Relaxed structures from a DFT study of interstitial Hf at the perfect screw dislocation in Si (Fd-3m)

They can include metastable forms and reference structures, such as a clean host or a free molecule. Learned potentials proposed many of the starting structures, and made any amorphous part.

The defect in the dipole's cell (HfSi576, charge -2), relaxed in r2SCAN:
577
Lattice="20.3435 -18.8596 1.9249 19.8426 18.8596 -1.9245 0 0 15.3992" pbc="T T T"
Si 28.887 9.833 -0.935
Si 13.28 6.61 -0.651
Si 13.282 8.967 -0.733
Si 26.651 9.091 -0.718
Si 15.502 9.773 -0.587
Si 15.5 12.133 -0.572
Si 24.413 13.01 -0.578
Si 17.767 5.867 -0.479
Si 24.433 5.932 -0.52
Si 19.984 6.678 -0.458
Si 19.975 9.035 -0.508
Si 22.196 9.843 -0.54
Si 22.19 12.201 -0.495
Si 17.721 12.932 -0.472
Si 17.796 3.514 -0.328
Si 17.7 15.287 -0.345
Si 19.911 16.103 -0.307
Si 13.576 -0.454 0.05
Si 32.476 0.347 -0.036
Si 15.744 0.359 -0.029
Si 22.27 0.414 -0.034
Si 39.069 0.39 -0.002
Si 19.848 18.454 -0.049
Si 26.673 -0.374 0.052
Si 5.591 0.438 0.079
Si 24.649 -3.51 0.393
Si 13.512 -2.811 0.365
Si 28.77 0.561 0.418
Si 5.482 2.782 0.359
Si 34.528 3.488 0.406
Si 26.868 -2.702 0.533
Si 32.308 2.681 0.552
Si 7.715 3.501 0.607
Si 11.309 -6.012 0.729
Si 11.323 -3.695 0.651
Si 7.709 5.875 0.698
Si 29.151 -6.686 0.819
Si 30.002 6.716 0.896
Si 9.925 6.64 1.037
Si 9.926 9.001 0.951
Si 30.014 9.065 0.953
Si 9.055 -6.672 1.056
Si 31.384 -5.952 1.135
Si 31.39 -3.599 1.192
Si 27.754 3.685 1.246
Si 27.759 6.011 1.187
Si 12.167 9.733 1.161
Si 25.541 9.865 1.248
Si 12.204 2.675 1.339
Si 14.411 5.835 1.32
Si 25.543 12.225 1.305
Si 6.765 -2.664 1.378
Si 16.635 6.634 1.416
Si 23.32 6.71 1.412
Si 16.63 8.987 1.351
Si 23.317 9.068 1.373
Si 18.848 9.8 1.413
Si 18.841 12.156 1.449
Si 14.39 12.888 1.352
Si 4.545 -3.487 1.495
Si 33.602 -2.808 1.476
Si 25.568 2.798 1.543
Si 14.427 3.479 1.478
Si 21.102 5.903 1.48
Si 21.058 12.964 1.451
Si 10.288 -0.548 1.607
Si 18.916 2.733 1.635
Si 21.127 3.547 1.62
Si 21.029 15.318 1.591
Si 33.583 -0.461 1.836
Si 23.343 -0.381 1.936
Si 2.194 0.414 1.906
Si 12.409 0.354 1.884
Si 18.988 0.385 1.917
Si 25.508 0.439 1.882
Si 35.771 0.364 1.921
Si 16.785 -0.433 1.961
Si 6.671 -0.342 2.029
Si 19.158 -16.118 2.183
Si 21.368 -15.306 2.204
Si 21.286 -3.541 2.211
Si 16.841 -2.784 2.191
Si 21.348 -12.951 2.337
Si 19.095 -6.699 2.342
Si 21.314 -5.895 2.35
Si 14.628 -3.585 2.297
Si 23.496 -2.726 2.255
Si 35.666 2.71 2.274
Si 4.356 3.569 2.287
Si 16.884 -12.212 2.386
Si 23.566 -12.151 2.409
Si 16.879 -9.854 2.433
Si 23.568 -9.794 2.439
Si 19.101 -9.055 2.386
Si 14.638 -5.937 2.429
Si 14.661 -13.009 2.484
Si 25.794 -6.637 2.503
Si 10.158 -2.768 2.52
Si 12.413 -9.073 2.641
Si 25.789 -8.992 2.57
Si 12.42 -6.728 2.643
Si 28.044 -3.504 2.555
Si 31.157 3.499 2.591
Si 28.031 -5.872 2.681
Si 8.812 2.859 2.654
Si 31.151 5.865 2.727
Si 8.707 0.554 2.933
Si 28.781 0.593 2.863
Si 28.889 9.85 2.926
Si 7.934 -5.857 3.046
Si 11.059 5.836 3.03
Si 32.521 -6.783 3.061
Si 30.279 -2.814 3.099
Si 28.907 2.898 3.105
Si 13.287 8.961 3.129
Si 26.659 9.086 3.15
Si 7.947 -3.49 3.16
Si 11.063 3.473 3.177
Si 13.288 6.609 3.209
Si 26.657 6.731 3.165
Si 24.438 5.934 3.335
Si 19.97 9.03 3.343
Si 15.514 9.746 3.263
Si 22.19 9.839 3.31
Si 15.518 12.093 3.275
Si 24.407 13.002 3.267
Si 34.728 -3.617 3.387
Si 17.756 5.865 3.374
Si 19.976 6.674 3.393
Si 22.186 12.195 3.355
Si 17.723 12.927 3.383
Si 36.934 -2.795 3.526
Si 3.395 -2.72 3.477
Si 15.565 2.695 3.467
Si 17.781 3.51 3.521
Si 24.458 3.578 3.468
Si 17.7 15.284 3.515
Si 22.249 2.766 3.567
Si 19.908 16.1 3.55
Si 3.235 -0.381 3.824
Si 36.901 -0.443 3.798
Si 26.766 -0.326 3.767
Si 15.613 0.354 3.835
Si 32.548 0.365 3.818
Si 39.096 0.38 3.845
Si 19.827 18.448 3.842
Si 13.387 -0.459 3.934
Si 20.115 -0.402 3.868
Si 5.402 0.432 3.901
Si 22.307 0.417 3.852
Si 30.449 -0.603 3.95
Si 22.488 -16.096 4.105
Si 18.037 -15.341 4.147
Si 17.961 -3.569 4.13
Si 20.172 -2.754 4.108
Si 24.648 -3.491 4.233
Si 13.498 -2.801 4.216
Si 5.466 2.789 4.212
Si 18.01 -12.984 4.289
Si 24.684 -12.938 4.336
Si 20.229 -12.179 4.274
Si 20.225 -9.823 4.313
Si 15.762 -6.723 4.341
Si 22.445 -6.661 4.297
Si 17.981 -5.924 4.262
Si 26.868 -2.667 4.341
Si 34.528 3.49 4.26
Si 15.761 -9.079 4.375
Si 22.448 -9.02 4.35
Si 24.668 -5.854 4.385
Si 32.314 2.678 4.413
Si 13.539 -12.231 4.456
Si 26.908 -12.161 4.502
Si 13.541 -9.878 4.516
Si 26.911 -9.807 4.51
Si 11.264 -3.518 4.467
Si 7.654 3.675 4.494
Si 11.268 -5.891 4.567
Si 7.665 5.992 4.563
Si 29.14 -9.059 4.746
Si 29.145 -6.701 4.664
Si 30.022 6.661 4.719
Si 9.925 9.007 4.8
Si 30.022 9.025 4.784
Si 9.05 -6.651 4.917
Si 9.919 6.652 4.882
Si 31.402 -6.048 4.957
Si 31.419 -3.729 4.993
Si 27.797 5.915 5.045
Si 12.164 9.735 5.022
Si 27.811 3.553 5.125
Si 25.531 9.873 5.097
Si 6.772 -2.694 5.2
Si 12.213 2.644 5.221
Si 14.409 5.824 5.18
Si 16.629 8.989 5.216
Si 23.312 9.067 5.222
Si 25.531 12.227 5.157
Si 14.399 12.844 5.186
Si 4.55 -3.502 5.337
Si 33.606 -2.859 5.313
Si 14.434 3.464 5.34
Si 21.099 5.904 5.328
Si 16.632 6.632 5.278
Si 23.316 6.71 5.262
Si 18.85 9.799 5.267
Si 18.845 12.155 5.303
Si 21.064 12.968 5.304
Si 25.591 2.791 5.393
Si 21.039 15.324 5.441
Si 8.691 0.529 5.455
Si 18.911 2.734 5.48
Si 21.122 3.548 5.466
Si 33.674 -0.506 5.649
Si 6.57 -0.373 5.735
Si 18.983 0.384 5.741
Si 25.714 0.45 5.725
Si 16.791 -0.436 5.763
Si 23.486 -0.368 5.784
Si 2.189 0.409 5.813
Si 35.822 0.352 5.771
Si 12.305 0.323 5.88
Si 19.159 -16.129 6.037
Si 16.836 -2.786 6.032
Si 21.37 -15.318 6.055
Si 14.624 -3.592 6.141
Si 21.303 -3.53 6.063
Si 23.52 -2.715 6.109
Si 35.657 2.693 6.126
Si 4.35 3.566 6.144
Si 21.349 -12.962 6.187
Si 16.883 -12.211 6.238
Si 19.103 -9.051 6.238
Si 19.101 -6.694 6.195
Si 21.321 -5.887 6.201
Si 14.662 -13.011 6.343
Si 23.569 -12.161 6.259
Si 16.881 -9.853 6.285
Si 23.565 -9.805 6.288
Si 25.788 -6.663 6.345
Si 14.637 -5.946 6.269
Si 25.792 -9.025 6.413
Si 12.412 -6.725 6.442
Si 28.002 -3.512 6.369
Si 30.359 -0.597 6.404
Si 8.821 2.75 6.363
Si 12.409 -9.081 6.459
Si 28.011 -5.881 6.519
Si 10.165 -2.877 6.512
Si 31.148 3.488 6.462
Si 31.142 5.859 6.588
Si 30.257 -2.899 6.817
Si 10.271 -0.572 6.786
Si 28.89 9.825 6.758
Si 32.516 -6.784 6.926
Si 7.915 -5.852 6.904
Si 11.042 5.839 6.875
Si 7.915 -3.49 7.039
Si 28.943 2.764 7.025
Si 11.031 3.473 7
Si 26.657 6.728 6.982
Si 13.282 8.961 6.985
Si 26.657 9.077 6.979
Si 13.279 6.606 7.06
Si 15.504 9.762 7.125
Si 15.505 12.118 7.145
Si 24.413 13.01 7.125
Si 34.741 -3.682 7.204
Si 17.766 5.87 7.229
Si 24.44 5.928 7.176
Si 19.984 6.679 7.245
Si 19.975 9.035 7.196
Si 22.196 9.843 7.163
Si 22.19 12.201 7.209
Si 17.722 12.925 7.234
Si 3.413 -2.72 7.323
Si 15.584 2.699 7.326
Si 24.459 3.573 7.31
Si 36.919 -2.803 7.382
Si 22.248 2.764 7.407
Si 17.795 3.517 7.376
Si 17.7 15.28 7.362
Si 19.909 16.101 7.396
Si 32.372 0.332 7.451
Si 36.837 -0.453 7.693
Si 3.368 -0.378 7.684
Si 20.104 -0.403 7.697
Si 15.742 0.359 7.674
Si 22.316 0.411 7.661
Si 39.034 0.373 7.716
Si 19.838 18.451 7.656
Si 13.575 -0.454 7.751
Si 26.786 -0.338 7.753
Si 5.593 0.44 7.783
Si 28.958 0.538 7.818
Si 22.479 -16.097 7.97
Si 18.026 -15.347 7.998
Si 17.957 -3.565 7.977
Si 20.171 -2.755 7.954
Si 18.004 -12.991 8.139
Si 20.224 -12.185 8.12
Si 22.445 -6.666 8.146
Si 17.975 -5.921 8.111
Si 24.659 -3.501 8.083
Si 13.511 -2.811 8.065
Si 5.482 2.783 8.061
Si 34.495 3.458 8.11
Si 24.683 -12.94 8.196
Si 20.223 -9.828 8.161
Si 15.756 -9.079 8.226
Si 22.446 -9.024 8.198
Si 15.754 -6.722 8.191
Si 24.668 -5.864 8.23
Si 26.88 -2.685 8.209
Si 13.526 -12.222 8.308
Si 32.272 2.63 8.278
Si 7.716 3.504 8.309
Si 26.9 -12.145 8.4
Si 13.527 -9.858 8.363
Si 26.903 -9.797 8.386
Si 11.309 -6.014 8.427
Si 11.323 -3.696 8.35
Si 7.708 5.878 8.399
Si 29.128 -6.698 8.509
Si 29.138 -9.056 8.597
Si 30.015 6.681 8.57
Si 30.019 9.038 8.635
Si 9.925 6.648 8.738
Si 9.923 9.011 8.652
Si 9.055 -6.678 8.752
Si 31.365 -5.988 8.789
Si 31.342 -3.643 8.837
Si 27.772 3.64 8.928
Si 27.775 5.974 8.882
Si 12.156 9.765 8.864
Si 25.546 9.855 8.945
Si 12.205 2.676 9.041
Si 14.411 5.838 9.028
Si 25.546 12.218 9.002
Si 14.374 12.917 9.049
Si 33.583 -2.922 9.085
Si 6.765 -2.662 9.08
Si 16.633 6.639 9.126
Si 23.327 6.707 9.11
Si 16.628 8.995 9.067
Si 23.32 9.064 9.071
Si 18.848 9.801 9.118
Si 4.546 -3.487 9.197
Si 25.578 2.793 9.24
Si 14.427 3.482 9.183
Si 21.108 5.901 9.178
Si 18.841 12.157 9.155
Si 21.058 12.965 9.154
Si 10.288 -0.548 9.306
Si 18.922 2.732 9.334
Si 21.134 3.545 9.316
Si 21.03 15.319 9.292
Si 33.469 -0.615 9.382
Si 23.403 -0.379 9.632
Si 35.64 0.346 9.624
Si 2.187 0.414 9.608
Si 12.409 0.354 9.585
Si 18.998 0.383 9.609
Si 25.587 0.443 9.586
Si 16.792 -0.435 9.656
Hf 30.785 -0.436 9.704
Si 6.676 -0.339 9.729
Si 19.137 -16.133 9.895
Si 21.352 -15.316 9.909
Si 21.298 -3.54 9.91
Si 16.842 -2.786 9.889
Si 21.337 -12.961 10.039
Si 19.096 -6.703 10.041
Si 21.316 -5.896 10.049
Si 14.628 -3.588 9.995
Si 23.514 -2.727 9.955
Si 35.604 2.699 9.997
Si 4.356 3.572 9.987
Si 16.867 -12.228 10.087
Si 23.557 -12.159 10.109
Si 16.872 -9.866 10.134
Si 23.56 -9.803 10.139
Si 19.096 -9.061 10.086
Si 14.637 -5.942 10.126
Si 14.64 -13.032 10.189
Si 25.782 -6.65 10.199
Si 28.019 -3.522 10.22
Si 10.158 -2.769 10.218
Si 12.413 -9.083 10.334
Si 25.78 -9 10.268
Si 12.42 -6.736 10.338
Si 31.123 3.515 10.312
Si 28.01 -5.882 10.376
Si 8.815 2.863 10.354
Si 31.13 5.877 10.441
Si 8.71 0.558 10.633
Si 28.893 9.836 10.614
Si 7.936 -5.861 10.742
Si 30.223 -2.793 10.713
Si 11.06 5.845 10.73
Si 32.499 -6.739 10.762
Si 28.881 2.871 10.822
Si 13.278 8.99 10.831
Si 26.664 9.072 10.845
Si 7.948 -3.493 10.858
Si 11.065 3.48 10.877
Si 13.285 6.629 10.91
Si 26.669 6.713 10.861
Si 24.445 5.931 11.033
Si 19.972 9.029 11.042
Si 15.503 9.78 10.97
Si 22.193 9.837 11.009
Si 15.495 12.14 10.988
Si 24.41 13 10.964
Si 34.694 -3.581 11.078
Si 28.763 0.562 11.071
Si 17.759 5.863 11.074
Si 19.979 6.673 11.09
Si 22.188 12.194 11.054
Si 17.716 12.938 11.082
Si 36.913 -2.79 11.22
Si 3.396 -2.719 11.177
Si 15.568 2.693 11.165
Si 17.785 3.507 11.219
Si 24.465 3.577 11.165
Si 17.691 15.295 11.209
Si 19.904 16.106 11.246
Si 22.256 2.765 11.263
Si 3.241 -0.379 11.518
Si 36.845 -0.439 11.487
Si 15.615 0.352 11.529
Si 22.318 0.414 11.534
Si 39.059 0.382 11.53
Si 19.828 18.456 11.518
Si 13.388 -0.46 11.631
Si 20.123 -0.404 11.556
Si 26.698 -0.377 11.559
Si 5.407 0.436 11.598
Si 32.448 0.581 11.613
Si 22.487 -16.096 11.805
Si 17.965 -3.57 11.828
Si 20.178 -2.756 11.805
Si 17.995 -15.362 11.853
Si 24.654 -3.506 11.939
Si 13.498 -2.803 11.913
Si 5.471 2.794 11.91
Si 17.989 -12.999 11.991
Si 24.686 -12.934 12.036
Si 20.214 -12.191 11.973
Si 20.217 -9.832 12.013
Si 15.761 -6.724 12.039
Si 22.44 -6.669 11.998
Si 17.981 -5.924 11.96
Si 34.504 3.552 11.979
Si 15.757 -9.079 12.074
Si 22.44 -9.029 12.05
Si 24.664 -5.866 12.087
Si 26.884 -2.709 12.058
Si 13.524 -12.232 12.161
Si 26.911 -12.152 12.202
Si 13.535 -9.88 12.214
Si 26.914 -9.796 12.21
Si 11.264 -3.522 12.165
Si 32.255 2.837 12.2
Si 7.658 3.682 12.192
Si 11.269 -5.896 12.263
Si 7.671 6 12.262
Si 29.145 -9.035 12.446
Si 29.146 -6.674 12.362
Si 30.011 6.678 12.436
Si 9.93 9.026 12.498
Si 30.016 9.035 12.487
Si 9.052 -6.662 12.609
Si 31.384 -5.939 12.647
Si 9.923 6.668 12.581
Si 31.381 -3.587 12.672
Si 30.376 0.464 12.666
Si 12.158 9.788 12.718
Si 27.789 5.916 12.766
Si 25.534 9.871 12.789
Si 6.774 -2.696 12.898
Si 12.215 2.645 12.919
Si 27.802 3.553 12.851
Si 14.41 5.827 12.872
Si 16.627 8.996 12.909
Si 23.315 9.065 12.921
Si 25.534 12.225 12.852
Si 14.376 12.934 12.896
Si 4.552 -3.503 13.034
Si 33.576 -2.75 12.994
Si 14.435 3.465 13.035
Si 21.101 5.902 13.025
Si 16.632 6.636 12.972
Si 23.318 6.709 12.957
Si 18.849 9.802 12.963
Si 18.843 12.159 12.998
Si 21.064 12.97 13
Si 25.582 2.792 13.099
Si 21.039 15.327 13.136
Si 8.693 0.53 13.153
Si 18.913 2.731 13.176
Si 21.124 3.547 13.161
Si 6.572 -0.373 13.432
Si 33.617 -0.396 13.38
Si 18.982 0.381 13.429
Si 16.79 -0.438 13.456
Si 23.43 -0.376 13.498
Si 2.192 0.414 13.499
Si 25.631 0.447 13.451
Si 35.803 0.379 13.466
Si 12.307 0.323 13.578
Si 19.15 -16.128 13.732
Si 21.365 -15.319 13.75
Si 16.836 -2.787 13.728
Si 14.624 -3.592 13.839
Si 21.302 -3.532 13.763
Si 23.519 -2.721 13.811
Si 35.665 2.725 13.813
Si 4.354 3.57 13.84
Si 21.347 -12.962 13.884
Si 16.887 -12.189 13.94
Si 19.106 -9.043 13.938
Si 19.101 -6.69 13.895
Si 21.32 -5.888 13.901
Si 23.568 -12.161 13.957
Si 16.885 -9.837 13.985
Si 23.565 -9.805 13.988
Si 14.637 -5.945 13.967
Si 14.667 -12.966 14.054
Si 25.793 -9.024 14.115
Si 12.412 -6.723 14.142
Si 25.79 -6.663 14.05
Si 28.003 -3.522 14.1
Si 8.822 2.751 14.06
Si 12.406 -9.078 14.159
Si 28.017 -5.882 14.232
Si 10.166 -2.878 14.211
Si 31.112 3.578 14.209
Si 31.128 5.924 14.327
Si 10.272 -0.573 14.484
Si 32.5 -6.712 14.623
Si 7.919 -5.857 14.6
Si 30.254 -2.91 14.593
Si 11.043 5.842 14.569
Si 7.917 -3.494 14.736
Si 30.43 -0.611 14.731
Si 11.032 3.475 14.697
Si 26.642 6.747 14.683
Si 28.923 2.754 14.773
Si 34.701 -3.563 14.924
Si 3.413 -2.72 15.018
Si 15.585 2.697 15.021
Si 24.448 3.577 15.012
Si 36.919 -2.777 15.076
Si 22.238 2.766 15.109
Si 3.365 -0.377 15.376
Si 20.073 -0.405 15.398
Si 36.883 -0.427 15.362
Si 22.484 -16.094 15.662
Si 18.035 -15.332 15.692
Si 17.954 -3.564 15.676
Si 20.166 -2.755 15.652
Si 18.012 -12.978 15.835
Si 20.231 -12.178 15.819
Si 22.443 -6.667 15.848
Si 17.974 -5.918 15.81
Si 24.687 -12.935 15.894
Si 20.226 -9.823 15.86
Si 15.757 -9.068 15.927
Si 22.447 -9.023 15.898
Si 15.754 -6.715 15.891
Si 24.666 -5.869 15.935
Si 13.526 -12.195 16.018
Si 26.904 -12.139 16.099
Si 13.527 -9.839 16.068
Si 26.911 -9.79 16.088
Si 29.147 -9.047 16.301
